CCSD(T)//ωB97X-D3(BJ) run on the gas-phase dissociative electron attachment e⁻ + CHI2 → CI2⁻ + H (remark: not checked against measurements) finished: thermochemical threshold energy at 0 K = 1.61 eV
DD-r2SCAN run on 4H-SiC (P63mc), N on C's site next to interstitial H, on the quasi-cubic site of C, net spin 0 μB at charge +2 and 1 μB at charge +1 (remark: a lower electronic state was found; it has rearranged away from the named sites; one charge is never the lowest (negative U); the pair isn't bound at some charges; one vibration describes it poorly; such barriers missed their lab check, and real ones can be far lower) finished: classical capture barrier from the configuration-coordinate curves (hole capture at charge +1) = 0.16 eV
r²SCAN run on amorphous indium gallium zinc oxide with an atomic ratio of In:Ga:Zn = 1:3:2, Ga atom (neighbours O at 1.82, 1.92 and 1.96 Å; nearest metal Zn at 3.07 Å; 1.81 Å from the defect) with the most spin in its sphere at an O vacancy holding one H (charge 0; as H on metal; the missing O was bonded to 1 In, 1 Ga and 1 Zn; nearest metals Zn at 1.8 Å, Ga at 1.8 Å, In at 2.5 Å, Ga at 3.1 Å and Zn at 3.2 Å) (remark: not checked against measurements; a learned potential made the glass; this method's Ga and In couplings were 30 to 70% too small in two measured radicals; the isotropic part lacks core polarization; this form is never the stable one in HSE06) finished: isotropic ⁶⁹Ga hyperfine coupling = 2807 MHz, principal ⁶⁹Ga hyperfine value (smallest in size) = 2736 MHz, principal ⁶⁹Ga hyperfine value (middle in size) = 2737 MHz, principal ⁶⁹Ga hyperfine value (largest in size) = 2948 MHz
r2SCAN+rVV10 run on a-SiO2 with a surface OH coverage of 4.1 per nm², reaction O-H* + Mo(NMe2)4 → O-Mo(NMe2)3* + HNMe2 (Mo(NMe2)4 = tetrakis(dimethylamido)molybdenum) at a full inhibitor layer of (dimethylamino)trimethylsilane (bound by SiMe3(NMe2) + H* → SiC3H9* + C2H7N; 2.8 per nm²), A = 1.45 nm² per cell (remark: not checked against measurements; from a constrained structure, not a true saddle; one patch of a glass that a learned potential made; the slab has a lower form) finished: transition-state energy (relative to the separated reactants) = 1.91 eV, activation barrier (from the adsorbed state) = 2.42 eV
PBE0-D3(BJ) run on gaseous SiH3Et finished: Si-H distance (centre to ligand) = 1.488 Å, Si-C distance (centre to ligand) = 1.876 Å, intrinsic atomic orbital charge on the central Si = 0.64 e, Bader charge on the central Si = 2.71 e
HSE06+D3(BJ) + transition-state theory with a kT/h prefactor run on O vacancy near the interface of amorphous HfO2 on monolayer MoS2, 1.1 Å into the amorphous HfO2 from interface 1, total charge +2, reaction: H in the O vacancy + H on a nearby anion → the vacancy + H2 (remark: one path at one site in one model; may include a change elsewhere in the stack; not checked against measurements) finished: log10 of the zero-point-corrected reverse rate per second (at 125 °C) = -1.8, log10 of the zero-point-corrected reverse rate per second (at 400 °C) = 4.4
RPBE ΔSCF on r2SCAN+rVV10 geometries run on bare W(110), surface W atom (bonded to 10 W, and to C and W of the adsorbate; level with the adsorbate-free surface's top heavy atom; one of 2 alike) beside the adsorbed product of the step W(CO)6 → W(CO)5* + CO*, coverage 0.88 per nm² (remark: its lab check passed, but had no case like this; the product may have lower forms) finished: core-level W 4f7/2 binding energy (from the Fermi level, calibrated to one measured line) = 31.18 eV, core-level W 4f7/2 binding-energy shift (relative to the substrate's own line) = -0.21 eV
binary-encounter-Bethe (BEB) theory on Hartree-Fock orbitals with an ωB97M-V threshold run on gaseous Cl2O, name: dichlorine monoxide finished: peak total electron-impact ionization cross section = 7.38 Å²
TASK on r2SCAN geometries run on InGaZnO4 (R3m) with La on 25% of the Zn sites (3.1×10²¹ cm⁻³), crystal with Ga and Zn in separate layers, periodic array of neutral dopants, at the undoped r2SCAN lattice, no spin-orbit coupling (remark: the same calculation in HSE06 missed its lab check) finished: calculated change in the band gap (undoped host with as many electrons in jellium) = -0.074 eV, rise of the absorption edge (undoped host with as many electrons in jellium) = 1.866 eV, optical effective mass (undoped host with as many electrons in jellium) = 0.649 m_e, unscreened plasma energy (undoped host with as many electrons in jellium) = 2.55 eV
PBEsol on rescaled r2SCAN geometries run on cubic Cu (Fm-3m, no. 225), Al-O pair (Al on Cu's site and interstitial O), 108-site cell, d_pair = 3.24 Å, 3 host neighbors in common, CN(O–Cu) = 6 (remark: not checked against measurements) finished: binding energy (positive if they attract) = -0.054 eV
optB88-vdW//rev-vdW-DF2 run on NHNH(ads) on Rh(211) (remark: the same calculation in rev-vdW-DF2 missed its lab check on binding energies) finished: harmonic free energy of adsorption at 10 Pa (200 °C) = -1.17 eV, harmonic free energy of adsorption at 10 Pa (300 °C) = -0.90 eV, harmonic free energy of adsorption at 10 Pa (400 °C) = -0.63 eV
r²SCAN run on amorphous In-Ga-Zn oxide (In:Ga:Zn = 1:1:4), O atom (bonded to 2 In and 2 Zn; 2.52 Å from the defect) at an O vacancy (charge +2; the missing O was bonded to 2 In, 1 Ga and 1 Zn; nearest metals In at 1.9 Å, Zn at 2.0 Å, Ga at 2.4 Å, In at 2.6 Å and Zn at 3.2 Å) (remark: such values missed their lab check; a learned potential made the glass) finished: quadrupole coupling C_Q of ¹⁷O = 2.68 MHz, field-gradient asymmetry η = 0.20
HSE06 on r2SCAN geometries run on InAs (F-43m) with Be on 3.12% of the In sites (5.6×10²⁰ cm⁻³), periodic array of neutral dopants, at the undoped r2SCAN+rVV10 lattice, no spin-orbit coupling (remark: not checked against measurements) finished: band velocity relative to the undoped band's (corrected for the array's band folding, at the Fermi surface) = 0.98, spectral weight kept by the unfolded band (at the Fermi surface) = 98 %, share of the band on Be (at the Fermi surface) = 0.4 %, share of the band on the replaced atom before doping (at the Fermi surface) = 0.8 %
HSE06 + Boltzmann transport with a constant mean free path run on Zr5Pb3Sn (P63/mcm), r2SCAN structure (remark: the same calculation in r2SCAN missed its lab check; so anisotropic that a polycrystal's value can lie far from the mean) finished: ordinary weak-field Hall coefficient at 295 K (negative if electron-like) (field along a) = -0.815 ×10⁻¹⁰ m³/C, ordinary weak-field Hall coefficient at 295 K (negative if electron-like) (field along c) = 5.66 ×10⁻¹⁰ m³/C, ordinary weak-field Hall coefficient at 295 K (negative if electron-like) (averaged over directions) = 1.34 ×10⁻¹⁰ m³/C
scalar-relativistic r2SCAN run on an isolated pair of neutral Nb and In atoms, lowest electronic state found, positive if the In end is positive finished: dipole moment (0.35 Å apart) = -4.65 D, dipole moment (0.4 Å apart) = 0.22 D, dipole moment (0.45 Å apart) = -1.51 D, dipole moment (0.5 Å apart) = -3.70 D, dipole moment (0.6 Å apart) = -4.35 D, dipole moment (0.7 Å apart) = -4.73 D
scalar-relativistic CCSD(T) run on two-atom system of uncharged Al and Se in free space, unrestricted formalism, lowest electronic state obtained (remark: unlike r2SCAN's) finished: net number of unpaired spins (0.3 Å apart) = 1, net number of unpaired spins (0.35 Å apart) = 1
DD-RSH-CAM run on MgAl2O4 spinel (Fd-3m), B on Al's site finished: emission width at 300 K (electron capture at charge +1) = 0.87 eV
r2SCAN+rVV10 run on MgCp2 adsorbed on amorphous Si3N4 with 4.3 NH2 and 4.3 NH per nm², coverage 0.86 per nm², intact (remark: partly dissociated, with a bond stretched by over 18%; one small patch, and a learned potential made the glass; the surface is metastable, as it has a lower form) finished: net Bader charge on the adsorbate = 0.06 e, vacuum level shift on adsorption = 1.31 eV
ωB97X-D3(BJ) run on gaseous ZnMe(iPr)⁺, doublet, cation of: isopropyl(methyl)zinc finished: zero-point energy = 3.448 eV
scalar-relativistic LDA run on two-atom system of uncharged S and W in free space, lowest-energy electronic solution found, vs. two non-interacting atoms (remark: not checked against measurements; lacks spin-orbit coupling, which matters here) finished: interaction energy (1.5 Å apart) = 6.010 eV, interaction energy (1.6 Å apart) = 0.565 eV, interaction energy (1.8 Å apart) = -4.837 eV, interaction energy (2 Å apart) = -6.261 eV
r2SCAN+rVV10 run on Ta2O5 glass, one H2 molecule, at the bottleneck of one simulation cell, within a ring of 6 Ta and 6 O, centered 1.74 Å from the nearest atom of the unperturbed glass, shortest contact H···O 2.11 Å (remark: not checked against measurements; a learned potential made the glass; bonds of the glass change) finished: barrier to permeation (highest point of the easiest path through the glass, relative to the free gas) = 1.39 eV, barrier to diffusion (highest point of the easiest path through the glass, relative to the lowest site) = 1.57 eV, zero-point correction to the barrier to permeation = 0.14 eV
transition-state theory on r2SCAN+rVV10 run on a-HfO2 with a surface OH coverage of 6.7 per nm², reaction O-H* + Hf(NMe2)4 → O-Hf(NMe2)3* + HNMe2 (Hf(NMe2)4 = tetrakis(dimethylamido)hafnium) at a full inhibitor layer of trimethoxy(propyl)silane (bound by Si(nPr)(OMe)3 + H* → SiC5H13O2* + CH4O; 2.5 per nm²), less one molecule per cell,, 1.19 nm² surface unit cell, gas-phase pressure of 10 Pa (remark: not checked against measurements; from a constrained structure, not a true saddle; one patch of a glass that a learned potential made; the top may be a constrained point on the way into the layer; with estimated vibrations) finished: Arrhenius activation energy of the reaction from the adsorbed state (250 °C) = 0.82 eV, log10 of the prefactor of the reaction from the adsorbed state in s⁻¹ (250 °C) = 7.5, log10 of the rate constant of the reaction from the adsorbed state in s⁻¹ (250 °C) = -0.4, log10 of the reverse rate constant in s⁻¹ (250 °C) = 6.4, log10 of the reaction probability per collision (250 °C) = -11.6
PBEsol run on rutile TiO2 with 1 Mg for Ti and 1 O vacancy in 8 formula units, lowest arrangement found, (110) film clamped to the lattice of MoO2, space group P1 (remark: not checked against measurements; for one orientation of the dopants) finished: lowest zone-center optical phonon (23-atom cell, no LO-TO splitting) = 80 cm-1, highest zone-center optical phonon (23-atom cell, no LO-TO splitting) = 879 cm-1
rev-vdW-DF2 run on C2H4 adsorbate on NiSi2(111), Si-terminated finished: zero-point energy change on adsorption = 0.06 eV, net Bader charge on the adsorbate = -1.13 e, work function change on adsorption (one adsorbate per 1.15 nm²) = -0.26 eV, highest harmonic wavenumber of the adsorbate = 2990 cm-1